| compound | space group | method | film k at 248 nm | Re(ñ) of the film at 248 nm |
|---|---|---|---|---|
| monoclinic Bi₂Ir₂O₇ | P2₁, No. 4 | r2SCAN, with independent particles | 1.15 | 2.60 |
| AgInTeSe | I212121 | r2SCAN+rVV10 with the gap of HSE06, with independent particles | 1.55 | 2.73 |
| triclinic SrLa₅BiS₇ | P1, No. 1 | r2SCAN with the gap of HSE06, with independent particles | 1.74 | 2.73 |
| tetragonal AgBi₄Cu₃O₄S₄ | P4̄2m, No. 111 | r2SCAN+rVV10 with the gap of HSE06, with independent particles | 1.64 | 2.99 |
| cubic KBaInMoO₆ | F4̄3m, No. 216 | r2SCAN with the gap of HSE06, with independent particles | 1.36 | 2.69 |
| tetragonal BaIr₂B₂ | I4/mmm, No. 139 | r2SCAN, with independent particles | 1.62 | 2.35 |
| LiAgMgGeTe4 | I-4 | r2SCAN with the gap of HSE06, with independent particles | 1.60 | 2.69 |
| orthorhombic Cu₃ScO₆ | Cmmm, No. 65 | r2SCAN+U with the gap of HSE06, with independent particles | 1.65 | 1.28 |